DFT results

gaseous Mg(OH)(OtBu)⁺, doublet, cation of: (tert-butoxo)(hydroxo)magnesium; ωB97X-D3(BJ); Hirshfeld charge on Mg: 0.93 e; Hirshfeld charge on the OH ligand: -0.34 e; Hirshfeld partial charge of the tert-butoxo ligand: 0.41 e; Hirshfeld ρs(Mg): 0.02; Hirshfeld fragment spin population ρ_spin of the hydroxo ligand: 0.00; Hirshfeld ρ_spin(OtBu): 0.97
gaseous MgCl(OSiMe3)⁻, doublet, anion of: chloro(trimethylsiloxo)magnesium; ωB97X-D3(BJ); Hirshfeld charge on Mg: 0.10 e; Hirshfeld charge on Cl: -0.48 e; Hirshfeld charge on the trimethylsiloxo ligand: -0.62 e; Hirshfeld ρs(Mg): 0.89; Hirshfeld ρs(Cl): 0.05; Hirshfeld spin population on the trimethylsiloxo ligand: 0.05